Computed values

We ran rev-vdW-DF2//r2SCAN+rVV10 on the reaction BuSH → SBu* + H* (by S-H scission, with the H going to the surface's O; BuSH = butanethiol) on Ru(0001) with O adatoms occupying 25% of the hcp hollow sites in a (2×2) array (1.01 nm² supercell) (remark: not checked against measurements) and found that its reaction energy to the adsorbed products relative to the separated reactants (annealed surface) is -2.00 eV.
We ran r2SCAN+rVV10//rev-vdW-DF2 on the reaction ZrCp2* → Zr(cyclo[CCHCHCHCH])(Cp)* + H* on Si-terminated ZrSi2(021) (axes c < a < b) (remark: this method puts whole depositions too far uphill) and found that its Δ<sub>r</sub>E for separately adsorbed species is -1.29 eV.